First-principles data

At the r²SCAN+rVV10 level, K$_4$PaPu$_3$Te$_8$ in R$\bar{3}$m shows an average K Bader charge of 0.79 e, an average Pa Bader charge of 1.92 e, an average Pu Bader charge of 1.56 e and an average Te Bader charge of -1.22 e.

At the r²SCAN level, LaAlGe in P6$_3$/mmc shows an average La Bader charge of 1.32 e, an average Al Bader charge of 0.97 e and an average Ge Bader charge of -2.30 e.

At the r²SCAN level, La$_3$NiAu in C2/m shows an average La Bader charge of 0.98 e, an average Ni Bader charge of -1.25 e and an average Au Bader charge of -1.68 e.

At the r²SCAN level, Zr3AuN in Pm-3m shows an average Zr Bader charge of 1.51 e, an average Au Bader charge of -2.43 e and an average N Bader charge of -2.09 e.

According to r²SCAN, YScInGa in P4mm has an average Y Bader charge of 1.38 e, an average Sc Bader charge of 1.37 e, an average In Bader charge of -1.27 e and an average Ga Bader charge of -1.47 e.

At the r²SCAN level, SrNi$_2$Sn$_2$ in Fddd shows an average Sr Bader charge of 1.40 e, an average Ni Bader charge of -0.51 e and an average Sn Bader charge of -0.19 e.

At the r²SCAN level, TaNiPd$_6$ in I4/mmm shows an average Ta Bader charge of 1.64 e, an average Ni Bader charge of -0.09 e and an average Pd Bader charge of -0.26 e.

At the r²SCAN+U+rVV10 level, ordered Cs$_{0.5}$Rb$_{0.5}$FeI$_4$ in C2/m shows an average Cs Bader charge of 0.84 e, an average Rb Bader charge of 0.88 e, an average Fe Bader charge of 1.15 e and an average I Bader charge of -0.50 e.

At the r²SCAN level, Gd2Pd2Pb in P4/mbm shows an average Gd Bader charge of 1.54 e, an average Pd Bader charge of -1.20 e and an average Pb Bader charge of -0.67 e.

According to r²SCAN, La11Co4Ge6 in C2/m has an average La Bader charge of 1.24 e, an average Co Bader charge of -0.79 e and an average Ge Bader charge of -1.74 e.

According to r²SCAN, MgHf$_2$MnIr$_2$Al$_2$ in P$\bar{4}$m2 has an average Mg Bader charge of 1.55 e, an average Hf Bader charge of 1.42 e, an average Mn Bader charge of 0.15 e, an average Ir Bader charge of -3.54 e and an average Al Bader charge of 1.27 e.

According to r²SCAN, Y6NiPd in Pmc21 has an average Y Bader charge of 0.90 e, an average Ni Bader charge of -2.68 e and an average Pd Bader charge of -2.72 e.

At the r²SCAN+U level, BaNi(SeO$_3$)$_2$ in Pnma shows an average Ba Bader charge of 1.69 e, an average Ni Bader charge of 1.38 e, an average Se Bader charge of 2.00 e and an average O Bader charge of -1.18 e.

At the r²SCAN level, Ca$_2$Rh$_4$ZnGa$_3$ in P$\bar{4}$m2 shows an average Ca Bader charge of 1.44 e, an average Rh Bader charge of -0.95 e, an average Zn Bader charge of 0.19 e and an average Ga Bader charge of 0.25 e.

At the r²SCAN level, SrMgF$_4$ in P2$_1$ shows an average Sr Bader charge of 1.74 e, an average Mg Bader charge of 1.79 e and an average F Bader charge of -0.88 e.

According to r²SCAN, PdAu3In in Cmcm has an average Pd Bader charge of -0.21 e, an average Au Bader charge of -0.24 e and an average In Bader charge of 0.92 e.

According to r²SCAN, Ta$_5$Nb$_2$Pt in C2/m has an average Ta Bader charge of 0.17 e, an average Nb Bader charge of 0.32 e and an average Pt Bader charge of -1.49 e.

At the r²SCAN level, erbium trihydride in Fm-3m, #225 shows an average Er Bader charge of 1.87 e and an average H Bader charge of -0.62 e.

According to r²SCAN+U, NiFe2V3(PO4)6 in P1 has an average Ni Bader charge of 1.47 e, an average Fe Bader charge of 1.59 e, an average V Bader charge of 2.32 e, an average P Bader charge of 3.90 e and an average O Bader charge of -1.46 e.

At the r²SCAN level, Ru$_4$Rh$_4$Pt in I4/mmm shows an average Ru Bader charge of 0.19 e, an average Rh Bader charge of -0.07 e and an average Pt Bader charge of -0.45 e.

At the r²SCAN+rVV10 level, NaBaAgSnSe$_4$ in I$\bar{4}$ shows an average Na Bader charge of 0.84 e, an average Ag Bader charge of 0.30 e, an average Ba Bader charge of 1.50 e, an average Sn Bader charge of 1.28 e and an average Se Bader charge of -0.98 e.

According to r²SCAN+rVV10, KPI$_3$ in P$\bar{1}$ has an average K Bader charge of 0.83 e, an average P Bader charge of 0.19 e and an average I Bader charge of -0.34 e.

According to r²SCAN+rVV10, Ba$_2$MnPuSe$_5$ in Cmc2$_1$ has an average Ba Bader charge of 1.45 e, an average Mn Bader charge of 1.09 e, an average Pu Bader charge of 1.78 e and an average Se Bader charge of -1.16 e.

According to r²SCAN, SrPdSn$_4$ in Cmcm has an average Sr Bader charge of 1.37 e, an average Pd Bader charge of -0.86 e and an average Sn Bader charge of -0.13 e.

According to r²SCAN+rVV10, ordered Sr$_3$Sb$_{1.5}$P$_{0.5}$ in P2$_1$/c has an average Sr Bader charge of 1.40 e, an average Sb Bader charge of -2.08 e and an average P Bader charge of -2.13 e.

At the r²SCAN level, Ba$_3$Sr$_4$(BO$_3$)$_3$F$_5$ in P6$_3$mc shows an average Ba Bader charge of 1.65 e, an average Sr Bader charge of 1.67 e, an average B Bader charge of 2.37 e, an average O Bader charge of -1.61 e and an average F Bader charge of -0.86 e.

At the r²SCAN+rVV10 level, Cu$_2$VSe$_4$ in P$\bar{4}$2m shows an average Cu Bader charge of 0.40 e, an average V Bader charge of 1.38 e and an average Se Bader charge of -0.55 e.

According to r²SCAN+U, Cs4NpBr7 in C2/m has an average Cs Bader charge of 0.86 e, an average Np Bader charge of 1.97 e and an average Br Bader charge of -0.77 e.

According to r²SCAN, PbBPO5 in P3121 has an average Pb Bader charge of 1.59 e, an average B Bader charge of 2.45 e, an average P Bader charge of 3.87 e and an average O Bader charge of -1.58 e.

At the r²SCAN level, La4Sn2N in I4/mmm shows an average La Bader charge of 1.44 e, an average Sn Bader charge of -1.97 e and an average N Bader charge of -1.83 e.

At the r²SCAN level, La2CoGa2 in P-1 shows an average La Bader charge of 1.21 e, an average Co Bader charge of -0.84 e and an average Ga Bader charge of -0.79 e.

At the r²SCAN level, AcGaOS$_2$ in Pbcm shows an average Ga Bader charge of 1.59 e, an average Ac Bader charge of 2.17 e, an average O Bader charge of -1.38 e and an average S Bader charge of -1.19 e.